Simulation summary

Q: What does SOGGA give for a (0 1 0) slab of monoclinic In$_{5}$Se (indium selenide) in Cm (slab thickness = 3.8 Å) (remark: doubtful: the cells may differ in a second way, such as a distortion that only some of them made, so their differences needn't come from the stated change)?
A: The density of states within about 0.2 eV of the Fermi energy is 0.615 states/eV per atom.

Q: What does r²SCAN give for the (11-20) surface of W2Al in P-3m1 (6.6 Å film)?
A: The density of states within about 0.2 eV of the Fermi energy is 0.548 states/eV per atom.

Q: What does vdW-DF2 give for a 2D sheet of orthorhombic WOF$_{3}$ in Cmcm (2 monolayers)?
A: The density of states within about 0.2 eV of the Fermi energy is 0.813 states/eV per atom.

Task: estimate the LDA result for Ru4FeGa5 in P4/mmm.
Answer: density of states within about 0.2 eV of the Fermi energy 0.926 states/eV per atom, spin polarization around the Fermi energy -17.30 % and highest spin moment of any atom 1.157 Bohr magnetons